[SOGGA] OsMnTa2 (P4/mmm): cell volume per atom = 15 A^3/atom
[LDA] NbYPb2O6 (C2/m): computed bandgap = 2.0 eV
[PBEsol] NbMo4N4 (I4/m): cell volume per atom = 11 A^3/atom
[PBEsol] CdHgZn2S4 (Pm) (remark: doubtful): direction-averaged hole mass mh (harmonic mean) = 0.287 mₑ
[DD-RSH-CAM] C6H2F4 (P21/c), pressurized to 4 GPa: computed bandgap = 6.7 eV
[r²SCAN] In2Mo2C (P63/mmc): electronic DOS in a window of about ±0.2 eV centered on the Fermi energy = 0.432 states/eV per atom
[WC] Nb2Na2SeS5 (Cm): electronic DOS in a window of about ±0.2 eV centered on the Fermi energy = 0.182 states/eV per atom
[PBEsol] Nb3WPt8 (Immm): bulk modulus B = 275 GPa
[HSE06] Ba2MnTeO6 (P4/mmm), P4/mmm order with 67% unlike pairs: computed bandgap = 0.0 eV
[PBEsol] PdCoB2 (P21/c): unit-cell edge length a = 6.177 Å, unit cell dimension b = 4.045 Å, c = 5.690 Å, ρ = 8.734 g/cm3, mean NN distance = 1.967 Å, lattice parameter β (conventional cell) = 90.24 deg
[r2SCAN+D3(BJ)] SnS2O6 (P-3m1): median energy of optical transitions = 10.09 eV
[CAM-B3LYP+SOC] C4Br2F6Te (C2/c), at 6 GPa: computed bandgap = 6.0 eV
[r²SCAN] Mo3Ti (R-3m), under biaxial strain of +1.5% in the (11-20) plane: cell volume per atom = 16 A^3/atom
[PET-OMat-S (machine-learned potential)] MoTa2Si2 (P4/mbm): lowest optical-branch frequency at the BZ center (negative for an imaginary mode) = 90.71 cm⁻¹
[PBEsol] Si13C (Imm2), at 20 GPa: computed bandgap = 0.0 eV
[MACE-MPA-0 (machine-learned potential)] Ti4Ag3AuCd8 (I4/mmm): modulus of rigidity (Hill average) = 28.93 GPa, Young's modulus E in the Hill approximation = 76.67 GPa, stiffness matrix element C11 = 92.88 GPa, stiffness matrix element C12 = 62.78 GPa, stiffness matrix element C13 = 63.92 GPa, stiffness matrix element C33 = 90.73 GPa
[HSE06] Sc2Fe6N (P4/mmm), using the Fe6Ga2N cell parameters: magnetic moment = 1.0 μ_B/atom
[HSE06] RbUO3 (Pm-3m): computed bandgap = 3.4 eV
[r²SCAN] RuTa (P4/mmm), uniaxially strained by +0.75% along [001]: optical reflectance for 589 nm light = 49.88 %, n(589 nm) = 3.955, 589 nm extinction coefficient = 2.648, n(193 nm) = 1.465, 193 nm extinction coefficient = 3.310
[optB86b-vdW+SOC] SnIrCoMg (F-43m): magnetic moment = 0.1 μ_B/atom
[BLYP] PtRu9 (P-6m2): computed bandgap = 0.0 eV
[SevenNet-l3i5 (machine-learned potential)] Al2NiCoIr2Hf2 (P-4m2), uniaxially strained by +1% along [100]: cell volume per atom = 15 A^3/atom
[MACE-MPA-0+D3(BJ) (machine-learned potential)] PtSrO3 (Cmcm): bulk modulus B = 144 GPa
[r²SCAN] ThNa2P2 (P-3m1): bulk modulus B = 51 GPa